Crystal & Case & Method & Remark & Result \\
\hline
clean W(110) & reaction [C2H6N]* + HfCl4 → Cl* + [C2H6N]HfCl3 at a full inhibitor layer of tris(dimethylamino)(methyl)silane (bound by SiMe(NMe2)3 → SiC5H15N2* + C2H6N*; 1.3 per nm²), supercell area of 1.48 nm² & r²SCAN+rVV10 & not checked against measurements & adsorbed-product state energy with respect to the isolated reactants -1.04 eV; overall reaction energy, separated reactants to separated products -0.36 eV \\
the reaction CHNH* → CH* + NH* on Mo(321) & - & RPBE//rev-vdW-DF2 & not checked against measurements & reaction energy for separately adsorbed reactants and products -0.91 eV \\
a-Al2O3 (7.2 OH/nm²) & reaction Mo(CO)6 → Mo(CO)5* + CO at a full inhibitor layer of butylamine (bound by BuNH2 + OH* → C4H10N* + H2O; 3.6 per nm²), less one molecule per cell,, supercell area of 1.11 nm² & rev-vdW-DF2//r²SCAN+rVV10 & not checked against measurements; one patch of a glass that a learned potential made; the separated products may be too high; the slab has a lower form & overall reaction energy, separated reactants to separated products 0.89 eV \\
amorphous Si3N4 surface terminated with 4.3 NH2 and 4.3 NH per nm² & etch step (*N)3Si(OH) + H2O(g) → (*N)2Si(OH)2 + *NH (H2O breaking the Si-N back bond, with a neighbouring group of the surface as the proton's relay), Si site, starting coordination 1 O (1.65 Å) + 3 N (1.74, 1.75, 1.77 Å), rupture of the 1.75 Å bond, lateral cell area 1.16 nm² & RPBE//r²SCAN+rVV10 & not checked against measurements; its edge-sharing tetrahedra may be unusually reactive; one patch of a glass that a learned potential made; one site of one small amorphous model; the surface is metastable, as it has a lower form & relative energy of the product (separated reactants = 0) 0.02 eV \\
the reaction HCHO* → CH2* + O* on Al/Ir-terminated IrAl(110) & - & rev-vdW-DF2 & not checked against measurements & reaction energy for separately adsorbed reactants and products -0.36 eV \\
amorphous SiO2 surface bearing 4.1 Si-CH3 groups per square nanometer & etch step (*O)2Si(CH3)2 + H2O(g) → (*O)2Si(CH3)(OH) + CH4(g) (H2O replacing CH3), fourfold-coordinated Si, initially 1.64/1.65 Å from its O neighbors and 1.84/1.85 Å from its C neighbors, 1.85 Å bond dissociates, 1.45 nm² simulation cell & HSE06-D3(BJ)//r²SCAN+rVV10 with a ωB97M-V cluster correction & not checked against measurements; may include the release of crowding strain; one patch of a glass that a learned potential made; one site of one small amorphous model & overall reaction energy (isolated reactants to isolated products) -1.17 eV; final-state energy relative to the separated reactants (products still adsorbed) -1.45 eV \\
the reaction BO* → B* + O* on Si-terminated PtSi(011) (axes b < a < c) & - & RPBE//rev-vdW-DF2 & not checked against measurements; the surface itself rearranges & reaction energy for separately adsorbed reactants and products 1.58 eV \\
Ge(001)-(2×1), bare except at the reaction site & reaction BH2* → BH* + H* (decomposition of an adsorbed fragment; the group's H moves to a surface Ge atom that is two bonds from its site, and its B atom bonds to a surface Sn atom that is bonded to its site) at the two atoms of one dimer (Ge-BH2 and Sn-H), surface supercell of 2.56 nm² & HSE06-D3(BJ)//r²SCAN+rVV10 & not checked against measurements; the surface rearranged as it relaxed & energy change of the reaction 0.97 eV; ΔEr to the product at the lowest-energy site found 0.11 eV \\
reaction CoCl* + H* → Co* + HCl* on Si-terminated CoSi2(111) & - & optB88-vdW//rev-vdW-DF2 & this method puts whole depositions too far uphill & reaction energy for separately adsorbed reactants and products 1.02 eV \\
otherwise H-covered Si(001)-2×1 & reaction Si2H5* + H* → SiH2* + SiH4(g) (elimination from an adsorbed fragment; the group's SiH3 leaves with the other site's H) at neighbouring atoms of two dimers in one row (Ge-Si2H5 and Ge-H), 2.36 nm² cell & RPBE//r²SCAN+rVV10 & not checked against measurements & reaction energy to the separated products 0.73 eV; ΔEr to the adsorbed product state, prior to desorption 0.92 eV; product desorption energy -0.20 eV \\
SiOCN (amorphous, 11 at% H, model formula Si40O40N18C10H14) & reaction Si-O + H2O → Si-OH + H-O of one molecule with one Si-O bond, single representative site, bond length 1.63 Å, bond angle 126° at the leaving O, nearest neighbors 2 O, 1 N and 1 C for the attacked Si and 2 Si for the leaving O & r²SCAN+rVV10 & this method missed its lab check on reaction energies; the glass is a bond-switching model; the attacked bond doesn't fully break & energy of reaction from the separated gas molecule and glass, negative when energetically favored 0.87 eV \\
bond scission of adsorbed CHCHCHCHC that gives CCHCHCHC* and H* on rhodium (111) & - & r²SCAN+rVV10//rev-vdW-DF2 & not checked against measurements; the slab's lower magnetic state isn't used & reaction energy for separately adsorbed reactants and products -0.30 eV \\
bond scission of adsorbed CH2C(O)NC that gives CHC(O)NC* and H* on ruthenium (10-15) & - & rev-vdW-DF2 & not checked against measurements & reaction energy for separately adsorbed reactants and products 0.21 eV \\
hydroxylated monoclinic ZrO2(-111) with 4.5 bridging OH nm⁻² & reaction Mo(PhEt)2 → Mo(PhEt)* + PhEt (Mo(PhEt)2 = bis(ethylbenzene)molybdenum), supercell area of 1.33 nm² & ωB97M-V//r²SCAN+rVV10 & not checked against measurements & overall reaction energy, separated reactants to separated products -0.03 eV \\
H/Si(001)-(2×1), H-covered everywhere but the reaction site & reaction SiH2(g) → SiH2* (addition to dangling bonds; the Si atom bridges the two sites) at the two atoms of one dimer (bare Si and bare Si), surface supercell of 2.36 nm² & HSE06-D3(BJ)//r²SCAN+rVV10 with a CCSD(T) cluster correction & not checked against measurements; a structure isn't fully relaxed & product energy referenced to the separated reactants -3.52 eV \\
otherwise clean Ge(001)-2×1 under +1.5% in-plane strain & reaction H* + H* → H2(g) (recombinative desorption) at neighbouring atoms of two dimers in one row (Ge-H and Ge-H), surface supercell of 2.64 nm² & rev-vdW-DF2//r²SCAN+rVV10 & not checked against measurements & reaction energy to the separated products 0.65 eV; ΔEr to the adsorbed product state, prior to desorption 0.59 eV; product desorption energy 0.06 eV \\
the reaction SiH3I* → SiH3* + I* on Si-terminated ZrSi2(021) (axes c < a < b) & - & r²SCAN+rVV10//rev-vdW-DF2 & not checked against measurements & reaction energy for separately adsorbed reactants and products -1.99 eV \\
reaction Al(CH3CH(CH2)CH3)2(Me-amd)* → Al(CH3CH(CH2)CH3)(Me-amd)* + CH3CH(CH2)CH3* on Al-terminated θ-CuAl2(001) & Me-amd: N,N'-dimethylacetamidinate & optB88-vdW//rev-vdW-DF2 & this method puts whole depositions too far uphill & reaction energy for separately adsorbed reactants and products -0.09 eV \\
CH3CH(CH3)O* dissociation to CH3C(CH3)O* + H* on the (110) face of the γ phase of TiAl, Al-terminated & - & r²SCAN+rVV10//rev-vdW-DF2 & not checked against measurements; the slab's lower magnetic state isn't used & reaction energy for separately adsorbed reactants and products 0.16 eV \\
the reaction CF3C(O)CC(O)CF(O)O* → CF3C(O)CC(O)CFO* + O* on Cu(111) & - & RPBE//rev-vdW-DF2 & not checked against measurements & reaction energy for separately adsorbed reactants and products -0.66 eV \\
CHCHCHCHCH + O → CHCHCCHCH + OH reaction with all species adsorbed on Ni(111) & - & RPBE//rev-vdW-DF2 & not checked against measurements & reaction energy for separately adsorbed reactants and products 0.02 eV \\
NiAl(110) at a terrace Cl density of 6.5 per nm² & etch step *NiCl + *Cl → NiCl2(g) (the Ni is an adatom, and takes Cl from the terrace), cell area 0.92 nm² & rev-vdW-DF2//r²SCAN+rVV10 & not checked against measurements; the open-shell product is less sure & reaction energy to the separated products 3.03 eV \\
a-HfO2 (6.7 OH/nm²) & reaction O-H* + Hf(NO3)4 → O-Hf(NO3)3* + HNO3, supercell area of 1.19 nm² & r²SCAN+rVV10 & not checked against measurements; one patch of a glass that a learned potential made & adsorbed-product state energy with respect to the isolated reactants -1.79 eV; overall reaction energy, separated reactants to separated products -1.39 eV; by-product desorption energy 0.40 eV \\
dissociation of adsorbed Si3H8 into SiH3SiH2SiH2* and H* on Si-terminated NiSi2(111) & - & RPBE//rev-vdW-DF2 & not checked against measurements & reaction energy for separately adsorbed reactants and products -0.65 eV \\
TiSi(210) surface reaction CNH2* → CNH* + H* (Si-terminated slab, cell edges b < c < a) & - & r²SCAN+rVV10//rev-vdW-DF2 & not checked against measurements & reaction energy for separately adsorbed reactants and products 0.37 eV \\
the reaction N(CH3)2* + NH3* → HN(CH3)2* + NH2* on N/Ti-terminated TiN(100) & - & r²SCAN+rVV10//rev-vdW-DF2 & not checked against measurements & reaction energy for separately adsorbed reactants and products 0.10 eV \\
(110) CuCl surface & ligand transfer Cl* + Hacac → acac* + HCl, which hands acac to a top Cu atom (originally bonded to 3 Cl), cell area 1.60 nm² & RPBE//r²SCAN+rVV10 & not checked against measurements; the product has a lower form; the whole slab distorted, so it may not be the real surface & overall reaction energy, separated reactants to separated products 1.43 eV; E_des of the gaseous product -0.21 eV \\
dissociation of adsorbed SiCl2N(CH3)2 into SiClN(CH3)2* and Cl* on Si-terminated Mo3Si(110) & - & RPBE//rev-vdW-DF2 & not checked against measurements & reaction energy for separately adsorbed reactants and products 0.02 eV \\
otherwise bare Si(001)-(2×1) with one C atom immediately beneath the site & reaction SiH2Cl* → SiHCl* + H* (decomposition of an adsorbed fragment; the group's H moves to a surface Si atom that is three or more bonds from its site, and its Si atom bonds to a surface Si atom that is two bonds from its site) at the two atoms of one dimer (Si-SiH2Cl and Si-Cl), surface supercell of 2.36 nm² & HSE06-D3(BJ)//r²SCAN+rVV10 & not checked against measurements; other bonds change too & energy change of the reaction -1.10 eV \\
the reaction IrF* + H* → Ir* + HF* on Ir(211) & - & RPBE//rev-vdW-DF2 & this method puts whole depositions too far uphill & reaction energy for separately adsorbed reactants and products 1.24 eV \\
reaction Ta(N(CH3)2)5(NH2)* → Ta(N(CH3)2)5(NH)* + H* on N-terminated ε-TaN(10-11) & - & r²SCAN+rVV10//rev-vdW-DF2 & this method puts whole depositions too far uphill & reaction energy for separately adsorbed reactants and products -1.37 eV \\
elementary step C2H2* → 2CH* on silicon-terminated IrSi(011) (indexed with b < a < c) & - & RPBE//rev-vdW-DF2 & not checked against measurements & reaction energy for separately adsorbed reactants and products 1.53 eV \\